Computed values

ωB97X-D3(BJ) run on metathesis reaction Nb(CH3)F4 + Al(CH3)3 → Nb(CH3)2F3 + Al(CH3)2F in the gas phase finished: Nb-F distance (reacting bond in the first reactant) = 1.87 Å, Nb-F Mayer bond order (reacting bond in the first reactant) = 0.93, Hirshfeld charge on the Nb in the first reactant = 1.06 e, Al-C distance (reacting bond in the second reactant) = 1.96 Å, Al-C Mayer bond order (reacting bond in the second reactant) = 1.05, Hirshfeld charge on the Al in the second reactant = 0.59 e